compound & symmetry & system & functional & remark & result & experiment \\
\hline
Zr2HfScN4 & #10 & - & SevenNet-l3i5 (machine-learned potential) & - & bulk modulus B 238 GPa & - \\
Ni3C & #182 & +2.25% (10-10) biaxial strain, out-of-plane dimension fixed & r2SCAN+rVV10 & - & computed band gap Eg 0.00 eV & - \\
MnIn3Mg2S8 & #166 & - & DFT (r2SCAN) & - & mean atomic volume 21.7 A^3/atom & - \\
CaP2O4 & I4/mmm & - & TASK & - & average electron effective mass 0.34 m_e & - \\
AlNiPdTi & #187 & +2% biaxial strain parallel to (10-10) & DFT (PBEsol) & doubtful: the differences between the cells may be largely numerical noise or rounding & density of states within about 0.2 eV of the Fermi energy 0.745 states/eV per atom & - \\
InN & #216 & at p = 10 GPa & optB86b-vdW & - & computed band gap Eg 0.00 eV & InN (zincblende, F-43m) at ambient pressure: band gap = 0.61 eV (direct) \\
rhombohedral CrLaO3 & - & - & DFT (r2SCAN) & - & computed Eg^dir 2.419 eV & CrLaO3 (orthorhombic, Pnma): optical gap = 3.4 eV (optical measurement) \\
AgAu2Ni3Ge2 & #38 & - & DFT (PBEsol) & - & density of states within about 0.2 eV of the Fermi energy 0.521 states/eV per atom & - \\
Si5Se6 & #12 & - & MACE-MPA-0 (machine-learned potential) & - & mean atomic volume 21.4 A^3/atom & - \\
V3TaO8 & #148 & - & DFT (PBEsol) & - & density of states within about 0.4 eV of the Fermi energy 0.593 states/eV per atom; spin polarization near the Fermi level 97.41 %; G_Hill 78.57 GPa; VRH Young's modulus 214.9 GPa; elastic stiffness c11 411.1 GPa; elastic stiffness c12 182.1 GPa & - \\
Pd4Co4Si3Ge & Pm & - & PET-OMat-S (machine-learned potential) & without LO-TO splitting & highest optical phonon frequency at Γ 371 cm-1 & - \\
Cu2Mn2N & #123 & - & WC & - & mean atomic volume 11.3 A^3/atom & - \\